Simulation summary

According to PET-OMat-S (machine-learned potential), tetragonal AuCuNNi₂ (#123) has a Voigt–Reuss–Hill shear modulus of 62.93 GPa, a Hill-averaged Young's modulus of 169.5 GPa, an elastic stiffness constant C11 of 302.8 GPa, an elastic stiffness constant C12 of 156.7 GPa, an elastic stiffness constant C13 of 125.6 GPa and an elastic stiffness constant C33 of 253.9 GPa.
At the LDA level, tetragonal CuSn₂V (#123) (remark: not the ground state; doubtful: it includes the strain energy of another functional's geometry) shows an E_f of 0.19 eV/atom.
At the PBEsol+DMFT level, monoclinic FeNi₈Pt₃ (#10) (ε_biax = -3% in the (100) plane) shows a maximum long-time d-shell magnetic moment in the paramagnetic phase of 2.565 μB and a largest equal-time local magnetic moment of any d shell of 2.796 μB.
According to HSE06, rhombohedral Ba₂CuPt (#160) has a calculated E_gap of 0.00 eV.
According to PBEsol, tetragonal Al₅As₄Sb (#82) has a volume per atom of 24.1 Å3/atom.
According to BEEF-vdW, orthorhombic Ga₆Ta₅ (#65) (remark: doubtful: it includes the strain energy of another functional's geometry) has an E_f of -0.06 eV/atom.
According to HISS, HgMoO4 (C2/c) (on the lattice of MnMoO4) has a calculated E_gap of 3.36 eV.
At the WC level, Re5Si (Cmmm) (on the lattice of Re5Ga) shows an electronic density of states near the Fermi level (within about 0.2 eV) of 1.029 states/eV per atom.